Calculated properties

| Compound | Space group | Case | Functional | Result |
|---|---|---|---|---|
| NbCuAl2 | P4/mmm | Va_Cu⁰, 32-atom supercell | r2SCAN | electronic DOS in a window of about ±0.4 eV centered on the Fermi energy 0.285 states/eV per atom |
| Sr3MgY3S8 | R-3m | C_i⁰, 30-atom cell, chemical potentials of the pure elements | PET-MAD-S 1.6 (machine-learned potential) | defect formation enthalpy ΔHf 3.66 eV |